Computed values

| Formula | Space group | Case | Method | Result |
|---|---|---|---|---|
| TaZr₃C₄ | Pm3̄m | - | PW91 | formation energy -0.91 eV atom⁻¹ |
| ordered Cd₀.₅Hg₀.₅Se₀.₅Te₀.₅ | R3m | external pressure of 2 GPa | LDA | softest optical mode frequency at q = 0 (negative if unstable) 19.01 cm-1 |
| Zr2Ti2NbN5 | C2/m | -3% biaxial strain in the (001) plane | PBEsol | density of states within about 0.2 eV of the Fermi energy 0.368 states/eV per atom; energy relative to the unstrained structure 35.26 meV per atom; mean in-plane stress (negative in compression) -18.40 GPa |
| cubic GeS | Fm3̄m | - | PW91 | longitudinal sound speed in the polycrystalline material 5.479 km/s; transverse sound velocity vt of the polycrystalline aggregate 3.349 km/s; Debye temperature from elastic constants 404.7 K |
| AgF₂H | R3̄m | - | PBE | formation energy -1.31 eV atom⁻¹ |
| ordered Sn₀.₁Si₀.₄Ge₀.₅ | I4̄ | uniaxial strain ε = +0.5% along [001] | PBEsol | volume 22.7 A^3/atom |
| ordered InSe₀.₅S₀.₅ | P6̄m2 | - | PBE+D3(BJ) | lattice constant a 3.945 angstrom; c-axis lattice parameter 16.42 angstrom; mass per unit volume 5.114 g/cc; average nearest-neighbor distance ⟨dNN⟩ 2.592 angstrom; d_min(In–first shell) 2.547 angstrom; maximum first-shell bond length around indium 2.791 angstrom |
| GaInScN₃ | P3̄m1 | - | PET-OMAD-S (machine-learned potential) | volume 11.0 A^3/atom |
| ZrNBr | - | isolated sheet, in-plane strain: -1%, biaxial | PBEsol | average electron effective mass 0.57 m₀ |
| ordered Ba₀.₅Sr₀.₅TiO₃ | Fm3̄m | +3% [111] uniaxial strain, lateral dimensions fixed | CHGNet 0.3.0 (machine-learned potential) | softest optical mode frequency at q = 0 (negative if unstable) -230.4 cm-1 |
| GeSi3 | P3m1 | at 2 GPa | SevenNet-l3i5 (machine-learned potential) | volume 20.7 A^3/atom |
| ReMo₃S₈ | Pmm2 | - | r2SCAN+D3(BJ) | lattice constant a 3.163 angstrom; cell parameter along the b axis 12.28 angstrom; c-axis lattice parameter 5.501 angstrom; mass per unit volume 5.676 g/cc; average nearest-neighbor distance ⟨dNN⟩ 2.390 angstrom; d_min(Re–first shell) 2.362 angstrom |